r²SCAN+U+rVV10 run on triclinic Na₂Ni(C₅O₅)₂·6H₂O in P1̄, No. 2 finished: energy of formation = -1.01 eV per atom
r2SCAN run on rhombohedral K₂Na₃Pb in R3̄m, No. 166 finished: energy of formation = -0.13 eV per atom
r2SCAN run on Ag3NiSb3S8 in R-3m finished: energy of formation = -0.22 eV per atom
r²SCAN+rVV10 run on monoclinic Tl₃LaNp₂Se₆ in C2/m, No. 12 finished: energy of formation = -1.46 eV per atom
r2SCAN run on orthorhombic Sr₂Au₂Pb in Cmmm, No. 65 finished: energy of formation = -0.77 eV per atom
r2SCAN run on K3RhO4 in P-1 finished: energy of formation = -1.29 eV per atom
r2SCAN run on Ni5InAs in P4/mmm finished: energy of formation = -0.17 eV per atom
r2SCAN run on tetragonal Nb₂RuPt in P4/mmm, No. 123 finished: energy of formation = -0.47 eV per atom